Compound; Symmetry; System; Functional; Atomic volume [Å³/atom]
CsKPdBr4; Pmmm; -; DFT (LDA); 33.9
InGaAl2N4; P3m1; -; DFT (LDA); 11.7
Pb2GeSe3; P-3m1; +1% biaxial strain in the (10-10) plane; DFT (PBE); 28.0
AlBNP; P-6m2; -1% biaxial strain in the (0001) plane; PBE+D3; 14.6